Computed values

Task: estimate the PBEsol result for YScSb2 in P-3m1.
Answer: DOS within ~0.2 eV of E<sub>F</sub> 0.227 states/eV per atom, Fermi velocity averaged over the Fermi surface 5.146 10⁵ m/s, shear modulus (VRH average) 38.60 GPa, VRH-averaged elastic modulus E 97.34 GPa, elastic stiffness coefficient c<sub>11</sub> 97.32 GPa and elastic stiffness coefficient c<sub>12</sub> 46.50 GPa